## C<sub>4</sub>H<sub>8</sub>Li<sub>2</sub>O<sub>8</sub> (P-1), point defect V<sub>C</sub>, lattice site 2i, frac. coords [0.38, 0.84, 0.17]
r²SCAN+rVV10 with HSE06 band edges results
remark: further charges may be stable
no. of unpaired electrons for defect charge +2: 0.00
no. of unpaired electrons for defect charge 0: 0.00
no. of unpaired electrons for defect charge -1: 1
no. of unpaired electrons for defect charge -2: 0.00

## Li6Ho(BO3)3 (P21/c), Si on B's site, site 4e at 0.06 0.62 0.69
r²SCAN with HSE06 band edges results
full width at half maximum of the emission band at 300 K for hole capture at charge -1: 0.89 eV

## Al2O3 (R-3c), Au migration by the interstitial mechanism, corundum, charge +1
r2SCAN meta-GGA results
E<sub>mig</sub> for 3D diffusion: 1.22 eV

## Sr<sub>4</sub>SeS<sub>3</sub> (C2/m), point defect S<sub>i</sub>, growth conditions giving the lowest defect formation energy
r²SCAN+rVV10 with HSE06 band edges results
defect formation enthalpy with the Fermi energy at midgap: 1.68 eV